When BaSrZr$_2$O$_6$ (space group No. 44) is calculated with r2SCAN+rVV10 (remark: doubtful: it includes the strain energy of another functional's geometry), the E$_{form}$ is -3.70 eV atom⁻¹.
We ran PET-OMat-S (machine-learned potential) on MnFeSn4 (space group I422) and found that its E$_{form}$ is -0.02 eV atom⁻¹.
We ran PET-MAD-S 1.6 (machine-learned potential) on CaMg2CdTe2Se2 (space group I4/mmm) and found that its E$_{form}$ is -1.22 eV atom⁻¹.
When Y2VO5 (space group C2/c) is calculated with r2SCAN, the E$_{form}$ is -3.42 eV atom⁻¹.
When Y$_2$BiCu$_3$O$_6$ (space group No. 12) is calculated with HSE06, the E$_{form}$ is -2.02 eV atom⁻¹.
We ran mBEEF on Tl$_3$In$_5$Te$_4$ (space group No. 156) (remark: doubtful: it includes the strain energy of another functional's geometry) and found that its E$_{form}$ is -0.25 eV atom⁻¹.
We ran SCAN+rVV10 on Al$_8$As$_3$PSb$_4$ (space group No. 166) (remark: doubtful: it includes the strain energy of another functional's geometry) and found that its E$_{form}$ is -0.11 eV atom⁻¹.
We ran HSE06 on InCdTiCl6 (space group P312) and found that its E$_{form}$ is -1.46 eV atom⁻¹.
We ran PET-OMAD-S (machine-learned potential) on Ag3Cu (space group P-6m2) and found that its E$_{form}$ is 0.08 eV atom⁻¹.
When TaMo6 (space group R-3m) is calculated with MACE-MPA-0 (machine-learned potential), the E$_{form}$ is -0.08 eV atom⁻¹.
When Cu4Ge2Te3Se3 (space group P1) is calculated with PBEsol, the E$_{form}$ is -0.12 eV atom⁻¹.
We ran MACE-MPA-0 (machine-learned potential) on Ta$_2$Co$_3$Ni$_3$Al$_4$ (space group No. 139) and found that its E$_{form}$ is -0.47 eV atom⁻¹.
When Sc$_4$AsS$_3$ (space group No. 139) is calculated with HSE06 (remark: doubtful: it includes the strain energy of another functional's geometry), the E$_{form}$ is -1.94 eV atom⁻¹.
When La2Cu4AsP2 (space group C2221) is calculated with PET-OMat-S (machine-learned potential), the E$_{form}$ is -0.69 eV atom⁻¹.
We ran PBEsol on SrMgZn$_2$F$_8$ (space group No. 65) and found that its E$_{form}$ is -2.95 eV atom⁻¹.
When Ag4Au4Al (space group Cm) is calculated with SG4 (remark: doubtful: it includes the strain energy of another functional's geometry), the E$_{form}$ is -0.12 eV atom⁻¹.
We ran r2SCAN on La$_2$Au$_2$CuPt$_3$ (space group No. 8) and found that its E$_{form}$ is -0.78 eV atom⁻¹.
When a 2D sheet of Bi$_2$Sb$_2$STe$_5$ (space group No. 8) (1-layer-thick film) is calculated with rev-vdW-DF2, the E$_{form}$ is -0.14 eV atom⁻¹.
When Ag6Au2Al (space group Immm) is calculated with r2SCAN+SOC, the E$_{form}$ is -0.08 eV atom⁻¹.
When SrMg$_5$Se$_6$ (space group No. 12) is calculated with HSE06, the E$_{form}$ is -1.50 eV atom⁻¹.
When V$_2$SiN$_2$S$_2$ (space group No. 187) is calculated with LDA (remark: doubtful: it includes the strain energy of another functional's geometry), the E$_{form}$ is -1.20 eV atom⁻¹.
When Ti$_4$NiBi$_2$ (space group No. 140) is calculated with HSE06 (remark: doubtful: it includes the strain energy of another functional's geometry), the E$_{form}$ is -0.30 eV atom⁻¹.
When InAl$_3$AsSb$_3$ (space group No. 8) is calculated with PBEsol, the E$_{form}$ is -0.15 eV atom⁻¹.
We ran r2SCAN on Co$_2$NiCu (space group No. 160) (remark: doubtful: it includes the strain energy of another functional's geometry) and found that its E$_{form}$ is 0.04 eV atom⁻¹.